Simulation summary

formula & symmetry & case & theory & remark & highest-frequency Γ mode without LO–TO splitting [cm-1] \\
\hline
LaOs2Ga2C & P4/mmm & - & HSE06 & without LO-TO splitting & 518 \\
CsAuTe & Cmcm & - & MACE-MPA-0 (machine-learned potential) & without LO-TO splitting & 200 \\
gamma-ZrH & P42/mmc & +0.8% biaxial strain in the (001) plane & LDA & without LO-TO splitting & 1360 \\
Mg2CuHg3O6 & C2/m & - & PBEsol & without LO-TO splitting & 632 \\
Ti4Ge2SnPb & P2/m & - & PBEsol & without LO-TO splitting & 323 \\
ScNi6Bi & P4/mmm & - & SevenNet-l3i5 (machine-learned potential) & without LO-TO splitting & 255 \\
SrNi2P2 & I4/mmm & - & PBEsol & without LO-TO splitting & 337 \\
SrAu2 & P6/mmm & - & PET-OMat-S (machine-learned potential) & without LO-TO splitting & 121 \\
C7H4Cl2O & P21 & at 2 GPa & r2SCAN+D3(BJ) & without LO-TO splitting & 3229 \\
YSb2O4Cl & P4/mmm & - & r2SCAN & without LO-TO splitting & 564 \\
EuPtAl2 & R3m & - & PBEsol & without LO-TO splitting & 350 \\
Ti2Al7 & Fmmm & - & PBEsol & without LO-TO splitting & 523 \\